Crystal; Symmetry; Method; Remark; Result
AlGa2Gd3Ni3; No. 38; PBEsol; -; "unit-cell parameter a 3.867 Å; b-axis length 11.91 Å; c-axis length 6.850 Å; ρ 8.570 g/cm3; nearest-neighbor distance averaged over all atoms 2.654 Å"
NiO6SrTaY; No. 216; PBEsol; doubtful: two programs disagree under PBEsol; conduction-band effective mass 0.71 m0